First-principles data

Within HSE06, chalcopyrite CdSnP2 is found to have an energy of the cheapest swap of two unlike atoms of 1.01 eV.
Within r2SCAN+rVV10, ordered Sn0.5Ge0.5O2(010) (Cmmm) is found to have an ionization energy of 7.62 eV.
Within r2SCAN, Li32MnTa31O64 (P-6m2) is found to have a volume of 9.5 Å³/atom.
La2Ir4ZnGe3 (P-4m2) was studied in r2SCAN, where its bulk modulus equals 158 GPa.
SnGe2As3 (C2/m) was studied in r2SCAN+rVV10, where its computed least direct gap equals 0.25 eV.
Ca2TiWO6 (P2_1/c) was studied in r2SCANh, where its volume equals 11.5 Å³/atom.
Ti3TaIn2C2 (P3m1) was studied in r2SCAN+rVV10, where its volume equals 14.9 Å³/atom.
trirutile Li2GeF6 was studied in r2SCAN+rVV10, where its formation energy equals -3.01 eV/atom.
Within r2SCAN for the defects, against the other code's G0W0 band edges, orthorhombic CaZrO3 (Pnma) is found to have a p-type doping limit above G0W0's valence-band top of 2.18 eV and a n-type doping limit below G0W0's conduction-band bottom of 0.43 eV.
Within r2SCAN, Ti2CSb (P6_3/mmc) is found to have a volume of 14.9 Å³/atom.
Within HSE06, Ba3SnS4 (Pm-3m) is found to have a computed band gap of 1.44 eV.
GeCl2F2 (C2/c) was studied in r2SCAN+rVV10, where its net magnetic moment equals 0.00 μB/atom.
Within r2SCAN+rVV10, LaRuGe (P4/nmm) is found to have a volume of 21.8 Å³/atom.
A B interstitial in ordered ScSe0.25S0.75 (Cmmm) was studied in r2SCAN, where its binding energy of one added B atom equals -3.14 eV, its volume that one added B atom takes up equals 20.0 Å³ and its change of the cell's net moment with one B atom added equals 0.00 μB.
PbHf24Si7O64 (P-42m) was studied in r2SCAN, where its formation energy equals -3.52 eV/atom.
pyrite-type MgTe2 was studied in r2SCAN+rVV10, where its net magnetic moment equals 0.00 μB/atom.
Within r2SCANh, MnGa26N27 (Fm-3m) is found to have a formation energy of -0.20 eV/atom.
Within r2SCAN+rVV10, Hg8Cd7MoTe8S8 (P1) is found to have a net magnetic moment of 0.06 μB/atom.
Within r2SCAN, Zn3Al2S6 (C2) is found to have a net magnetic moment of 0.00 μB/atom.
LaIr2As2 (P4/nmm) was studied in r2SCAN+rVV10, where its bulk modulus equals 170 GPa.
Within RPBE, the (011) surface of Pr5CoSb2 (Pnma) is found to have an adsorption energy of H by RPBE of -0.82 eV, an adsorption energy of OH by RPBE of -2.05 eV and an adsorption energy of H less that of OH by RPBE of 1.23 eV.
BaCa7Ti8O24 (I-4m2) was studied in HSE06, where its formation energy equals -3.24 eV/atom.
Ti3Co4Ga (R-3m) was studied in r2SCAN, from the Fermi surface, where its mean plasma frequency equals 2.38 eV.
Within derived from HSE06, and from the study of doping limits (r2SCAN, against HSE06's band edges), Ba3As2P (P-62m) is found to have a span between the two doping limits of 1.46 eV.